Crystal	Case	Theory	Kinetic energy of H along the surface normal at t = 3.13 fs [eV]	Kinetic energy of H along the surface normal at t = 8.26 fs [eV]	Kinetic energy of H along the surface normal at t = 16.69 fs [eV]	Kinetic energy of H along the surface normal at t = 27.03 fs [eV]	Kinetic energy of H along the surface normal at t = 38.65 fs [eV]	Kinetic energy of H along the surface normal at t = 50.87 fs [eV]
Si(111), with one H on each top Si atom	recoil ejection of H from the surface, kick 50° from the outward normal at a random open azimuth to the H atom, which has 1 H-Si bond to the surface and is outermost, 1.15 nm² cell at 0 K, one trajectory after a recoil of 4.932 eV	r2SCAN molecular dynamics	0.93	0.25	0.17	0.10	0.09	0.08